| formula | symmetry | method | result |
|---|---|---|---|
| KLiMgS2 | C2/m | HSE06 hybrid DFT | theoretical direct gap Eg^dir 4.05 eV; theoretical SOC-corrected band gap 4.03 eV |
| Sc2Rh5Ir | Pbam | r2SCAN meta-GGA | absorptive part of the interband relative permittivity at 3 eV 13; absorptive part of the interband relative permittivity at 5 eV 9.8 |
| orthorhombic PuSeBr | Pmmn, no. 59 | HSE06 hybrid DFT | theoretical band gap Eg 2.31 eV |
| NiCuSi | P63/mmc | r2SCAN meta-GGA | mean ε2 over 800–2500 nm (interband only, no Drude term) 12 |
| triclinic CrSn₂F₆ | P1̄, no. 2 | HSE06 hybrid DFT | size of the largest magnetic moment inside any chromium atomic sphere 3.12 Bohr magnetons |
| CuP3O9 | Cc | HSE06 hybrid DFT | theoretical direct gap Eg^dir 2.43 eV |
| tetragonal Hf₂PdPt₃ | P4mm, no. 99 | r2SCAN meta-GGA | mean atoms-in-molecules (AIM) basin volume for Hf 12.1 Å³; mean atoms-in-molecules (AIM) basin volume for Pd 17.8 Å³; mean atoms-in-molecules (AIM) basin volume for Pt 20.2 Å³ |
| trigonal Zn₂InAs₂ | P3̄m1, no. 164 | r2SCAN meta-GGA | EFG Vzz (Zn) 1.56 ×10²¹ V/m²; zinc electric field gradient (EFG) asymmetry parameter 0.00; magnitude of CQ(Zn) 4.59 MHz; highest pure quadrupole resonance frequency of zinc 1.38 MHz; EFG Vzz (In) 0.43 ×10²¹ V/m²; indium electric field gradient (EFG) asymmetry parameter 0.00 |